Computed values

HSE06 gives substitutional Os on the Hf site in m-hafnium dioxide (N↑ − N↓ equivalent to 0 μB at q = -2 and 1 μB at q = -3) (remark: a lower electronic state was found; one charge is never the lowest (negative U); such energies were too low in their lab check) a vertical photoionization energy (electron release from charge -3) of 2.84 eV.
HSE06 predicts that interstitial H next to interstitial O in beta-Si3N4 [P63/m] (net spin 1 μB at charge -2 and 0 μB at charge -3, in a metastable form at charge -3) (remark: one charge is never the lowest (negative U); the pair isn't bound at some charges; such energies were too low in their lab check) has a vertical photoionization energy (electron release from charge -3) of 2.10 eV and a vertical emission energy if radiative (hole capture at charge -3) of 3.67 eV.